Simulation summary

Calculations on intermetallic UPt2Al2 (Cmme) with r2SCAN yield a volume of 19 Å³/atom. With r2SCAN, we obtain for bismuth iridium oxide (Bi2Ir2O7) (Fd-3m) a volume of 13 Å³/atom. Calculations on double perovskite WZnBa2O6 with r2SCAN yield a formation energy of -2.7 eV/atom. With r2SCAN, we obtain for La3NSe3 (Pnma) a density of 5.89 g/cm³, an energy above competing phases of -13 meV/atom and a cohesive energy of 5.68 eV/atom. With HSEsol, we obtain for Li2PdCl4 (C2/m) a volume of 20 Å³/atom. Calculations on KPtTe2 (C2/m) with PBE yield a formation energy of -0.6 eV/atom. Calculations on Cu3Mn4ThO12 (Im-3) with PBE+U yield a density of 6.66 g/cm³ and a states at Fermi level of 0.32 per eV per atom. Calculations on Rb2GeSe3 (C2/m) with r2SCAN+rVV10 yield an energy given off on taking up O2 of 4.44 eV per molecule and a mass that the first step takes up as O2 of 1.9 %. Calculations on FeTeI (I212121) with r2SCAN+rVV10 yield a magnetic moment of 0.0 μB/atom. Calculations on strontium manganese technetium oxide (SrMnTc2O6) (R3) with r2SCAN+U yield a formation energy of -2.1 eV/atom. With HSE06, we obtain for lithium aluminum oxide (Li5AlO4) (Pmmn) a calculated least direct gap of 6.82 eV, a density of 2.27 g/cm³ and an energy above competing phases of -20 meV/atom. Experimentally, Li5AlO4 (phase not stated) has a density of 2.22 g/cm³. Calculations on europium copper oxide (EuCu3O4) (Pm-3n) with r2SCAN yield a density of 7.50 g/cm³, an energy above competing phases of 13 meV/atom, a cohesive energy of 4.61 eV/atom and a states at Fermi level of 0.66 per eV per atom. Calculations on ZrBr (P4/nmm) with r2SCAN+rVV10 yield a formation energy of -0.9 eV/atom. Calculations on nickel oxide (NiO) (P63/mmc) with r2SCAN+U yield a lead of parallel spins over the best other order of -86 meV per magnetic atom. Calculations on BaCu2CdC6N6 (P1) with r2SCAN yield a formation energy of 0.1 eV/atom. Calculations on K2EuC2O6 (R-3m) with r2SCAN yield a density of 3.57 g/cm³, an energy above competing phases of 10 meV/atom and a cohesive energy of 5.41 eV/atom.